La<sub>8</sub>RuCu<sub>2</sub> (space group C2/m); DFT (r2SCAN); absorption cross section per unit volume of a small sphere in water from 400 to 700 nm 17 μm²/μm³; absorption cross section per unit volume of a small sphere in water from 700 to 1350 nm 4.0 μm²/μm³
EuCrPoO<sub>6</sub> (space group P-31c); DFT (r2SCAN); closest Cr–O contact distance 1.94 angstrom; closest Po–O contact distance 2.08 angstrom; closest Eu–O contact distance 2.38 angstrom